SevenNet-l3i5 (machine-learned potential) run on Fe5Ir (P4/mmm) (remark: doubtful: it relaxed to a cell whose proportions differ from the given one's by over 8%) finished: enthalpy of formation = -0.1 eV per atom
PET-MAD-S 1.6 (machine-learned potential) run on TiAgZnIn (P4mm) finished: enthalpy of formation = -0.1 eV per atom